Computed values

When Sc3Hf2B4N3 (P63/mmc) is calculated with DFT (r2SCAN), the crystal density is 7.47 g/cm3, the energy above the lowest-energy combination of other phases is 67 meV/atom, the cohesive energy is 6.89 eV/atom and the N(E_F) is 0.18 per eV per atom.